The hydrogen interstitial (H_i) in a-HfSiO4 was studied in HSE06 (remark: this method missed its lab check; a learned potential made the glass), where its standard deviation over sites of the vertical level above valence band (charge -1 to 0) equals 0.17 eV. Within HSE06, a substitutional carbon impurity at the zirconium site (C_Zr) in a-ZrO2 (remark: this method missed its lab check; a learned potential made the glass; only 3 of 6 sites gave a value) is found to have a standard deviation over sites of the vertical level above valence band (charge -1 to 0) of 0.24 eV.